DFT results

We ran r2SCAN ΔSCF on a Zn atom (with a share of the trapped electrons; neighbours O at 1.90 and 1.94 Å; nearest metal In at 2.61 Å; 2.83 Å from the defect) at an O vacancy holding one H (charge -1; as H on metal; the missing O was bonded to 1 Ga and 2 Zn; nearest metals Ga at 1.6 Å, Zn at 2.4 Å, Zn at 2.8 Å, Zn at 3.3 Å and Ga at 3.3 Å) in a-InGaZnO$_4$ at a low density of 5.53 g/cm³ (remark: not checked against measurements; a learned potential made the glass; metals trap two of the electrons, and in HSE06 such forms are almost never as stable as charge +1; without the cell's charged background, about 0.2 eV higher per unit of positive charge) and found that its Zn 2p XPS binding energy shift vs. the mean over Zn atoms in the defect-free film is 0.43 eV. When the initial uptake of tricarbonyl(trimethylenemethane)ruthenium after the inhibitor trimethylamine (100 Pa; a layer with a one-molecule gap in each cell wherever it stays) on bare Ru(0001) vs. methylated amorphous SiO$_2$ standing in for SiOCH, σ(Si-CH$_3$) = 2.8 nm⁻², σ(OH) = 1.4 nm⁻² (10 Pa precursor partial pressure) is calculated with transition-state theory on optB88-vdW//r2SCAN+rVV10 (no better than guessing on published processes) (remark: r2SCAN+rVV10 missed its lab check on sticking probabilities; first steps on ideal surfaces, not a film's selectivity; one patch of a glass that a learned potential made; the slab may have a lower form; this approach missed its lab check on selectivity; uptake on Ru(0001) is rough; uptake on SiOCH may be too low), the log10 of the Ru(0001)/SiOCH uptake rate ratio at 150 °C is 8.2. We ran HSE06 on the N$_\text{O}$–H$_\text{i}$ complex in bixbyite indium oxide in Ia$\bar{3}$ (charge +1, spin 1/2, about C1 symmetry, nucleus: In with 5 O at 2.15 to 2.23 Å and 1 N at 2.19 Å, 2.19 Å from the atom with the most spin) (remark: this charge is never the stable one; the isotropic part lacks core polarization) and found that its smallest-magnitude principal component of the indium-115 hyperfine interaction is -162 MHz, its A(¹¹⁵In) principal value (second largest in magnitude) is -163 MHz and its largest-magnitude principal value of the ¹¹⁵In hyperfine tensor is -165 MHz. We ran r2SCAN on a pair of C atoms occupying interstitial sites in hexagonal ruthenium in P6$_3$/mmc (96-atom host supercell, solutes separated by 2.75 Å, 2 host atoms adjacent to both, 6 ruthenium atoms around each carbon) and found that its change in relaxation volume upon pair formation is -0.1 Å3, its greatest distance moved by a host atom is 0.17 Å, its q$_{Bader}$(C) is -0.82 e and its minimum C-Ru distance is 1.98 Å. We ran a mean-field microkinetic model on optB88-vdW//rev-vdW-DF2 (worse than guessing on published processes) on thermal Rh ALD (CpRh(COD) + NH$_3$) on Rh(111) (doses: 10 Pa for 2 s then 100 Pa for 10 s, with 5 s purges, cod: 1,5-cyclooctadiene) (remark: this model missed its lab check; the model has no sink for the precursor's carbon, so any that stays limits growth; no growth of Rh, with solid C favoured; that may be false, as this functional puts deposition too far uphill) and found that its net growth per cycle of rhodium at a deposition temperature of 100 °C is 0.00 atoms/nm², its net growth per cycle of rhodium at a deposition temperature of 200 °C is 0.00 atoms/nm² and its net growth per cycle of rhodium at a deposition temperature of 300 °C is 0.00 atoms/nm². We ran optB88-vdW//rev-vdW-DF2 on *CH$_3$CHCH → *CH$_3$CCH + *H on the Al/Rh-terminated RhAl(110) facet (remark: the same calculation in rev-vdW-DF2 missed its lab check) and found that its activation energy (E$_a$) relative to the adsorbed reactant state is 0.70 eV. We ran transition-state theory on rev-vdW-DF2//r2SCAN+rVV10 on the etch step (*Ge)GeI3 → *GeI + GeI2(g) (GeI2 leaving) on Ge(111) surface with each topmost Ge atom bonded to one H atom (in-plane cell area of 1.25 nm²) (remark: r2SCAN+rVV10 missed its lab check on barriers) and found that its decadic logarithm of the rate coefficient in s⁻¹ for passage over the barrier at 25 °C is 0.7, its decadic logarithm of the rate coefficient in s⁻¹ for passage over the barrier at 250 °C is 5.9 and its decadic logarithm of the rate coefficient in s⁻¹ for passage over the barrier at 600 °C is 8.6. When a wurtzite ZnO(0001) capacitor with short-circuited Pd(111) electrodes (sharp-interface monodomain model, 8 cation planes numbered from tail to head of P, Pd (fcc, Fm-3m) strained to the film's in-plane cell) is calculated with r2SCAN+rVV10 (remark: not checked against measurements), the avg. cation Bader charge, cation plane no. 7 is 1.27 e and the avg. cation Bader charge, cation plane no. 8 is 1.10 e.